Task: estimate the DFT (PBEsol) result for polar orthorhombic (Pca21) Hf0.5Zr0.5O2 with In on 12.5% of the cation sites and Ta on 12.5% of the cation sites (at zero stress, single quasirandom Hf12Zr12In4Ta4O64 supercell without domain walls, tensor axes: 1 long axis, 3 along P (P = 0 in fluorite)) (remark: not checked against measurements).
Answer: piezoelectric constant e33 -1.62 C/m², piezoelectric constant e31 -2.29 C/m², piezoelectric constant e32 -1.63 C/m², piezoelectric constant e15 -0.34 C/m² and piezoelectric constant e24 0.66 C/m²

Q: What does r2SCAN+rVV10 give for nickel-doped Hf0.5Zr0.5O2 in the polar Pca2_1 phase, Ni on 6.25% of cation sites with compensating V_O on 3.12% of O sites (at zero stress, single quasirandom Hf15Zr15Ni2O62 supercell without domain walls, tensor axes: 1 long axis, 3 along P (P = 0 in fluorite)) (remark: not checked against measurements)?
A: The piezoelectric constant e33 is -0.84 C/m², the piezoelectric constant e31 is -0.75 C/m², the piezoelectric constant e32 is -1.19 C/m², the piezoelectric constant e15 is -0.04 C/m² and the piezoelectric constant e24 is 0.69 C/m².

Task: estimate the r2SCAN+rVV10 result for wurtzite AlN with 33.3% Y on the cation sublattice (stress-free, Al32Y16N48 SQS supercell, one configuration, monodomain) (remark: not checked against measurements).
Answer: piezoelectric constant e33 2.10 C/m², piezoelectric constant e31 -0.82 C/m², piezoelectric constant e15 -0.43 C/m² and piezoelectric constant e31,f of a clamped film -1.95 C/m²

Q: What does r2SCAN meta-GGA give for wurtzite GaN with 33.3% Sc on the cation sublattice (single-domain (0001) epitaxial film, -3% biaxial strain, alloy modeled by one Ga32Sc16N48 SQS) (remark: not checked against measurements)?
A: The piezoelectric constant e33 is 0.73 C/m², the piezoelectric constant e31 is -0.64 C/m², the piezoelectric constant e15 is -0.44 C/m² and the piezoelectric constant e31,f of a clamped film is -0.95 C/m².

Task: estimate the DFT (PBEsol) result for lead-doped Hf0.5Zr0.5O2 in the polar Pca2_1 phase, Pb on 6.25% of cation sites with compensating V_O on 3.12% of O sites (at zero stress, single quasirandom Hf15Zr15Pb2O62 supercell without domain walls, tensor axes: 1 long axis, 3 along P (P = 0 in fluorite)) (remark: not checked against measurements).
Answer: piezoelectric constant e33 -1.29 C/m², piezoelectric constant e31 -1.54 C/m², piezoelectric constant e32 -1.71 C/m², piezoelectric constant e15 -0.22 C/m² and piezoelectric constant e24 0.65 C/m²

Q: What does DFT (PBEsol) give for polar orthorhombic (Pca21) HfO2 with uncompensated vacancies on 1.56% of the O sites ((111) film at 0% biaxial strain, Hf32O63 cell, single domain, axis 1 the long one and 3 along the polarization as counted from fluorite) (remark: not checked against measurements)?
A: The piezoelectric constant e33 is -1.44 C/m², the piezoelectric constant e31 is -1.43 C/m², the piezoelectric constant e32 is -1.38 C/m², the piezoelectric constant e15 is -0.21 C/m² and the piezoelectric constant e24 is 0.69 C/m².

Q: What does r2SCAN meta-GGA give for w-AlN with 12.5% Si and 4.17% compensating vacancies on the cation sublattice (stress-free, Al40Si6N48 SQS supercell, one configuration, monodomain) (remark: not checked against measurements)?
A: The piezoelectric constant e33 is 1.45 C/m², the piezoelectric constant e31 is -0.52 C/m², the piezoelectric constant e15 is -0.30 C/m² and the piezoelectric constant e31,f of a clamped film is -0.92 C/m².

Q: What does DFT-LDA give for polar orthorhombic (Pca21) ZrO2 with Gd on 3.12% of the cation sites, Ga on 3.12% of the cation sites and compensating vacancies on 1.56% of the O sites (stress-free, one quasi-random Zr30GdGaO63 cell, single domain, axis 1 the long one and 3 along the polarization as counted from fluorite) (remark: not checked against measurements)?
A: The piezoelectric constant e33 is -1.37 C/m², the piezoelectric constant e31 is -0.09 C/m², the piezoelectric constant e32 is -1.49 C/m², the piezoelectric constant e15 is 0.07 C/m² and the piezoelectric constant e24 is 0.97 C/m².